Simulation summary

crystal; case; theory; remark; E_int at R = 1 Å [eV]; E_int at R = 1.8 Å [eV]; E_int at R = 2 Å [eV]
an isolated pair of neutral Co and Ge atoms; lowest electronic state found, relative to the separate atoms; scalar-relativistic MP2; "not checked against measurements; less sure, as one determinant describes the pair poorly"; 95.53; 0.239; -1.123